Computed values

formula	space group	system	theory	remark	result
tungsten trioxide (WO3)	#14	ruthenium interstitial (Ru_i)	DD-RSH-CAM	a lower state may be missing; a further charge may be stable; this method missed its lab check	highest stable charge q 6 e; lower limit of the stable charge states 0.00 e
luzonite-type Ga3AlAs4	-	chromium at the gallium position (CrGa), atomically ordered alloy	r2SCAN with HSE06 band edges	this method missed its lab check	highest stable charge q 1 e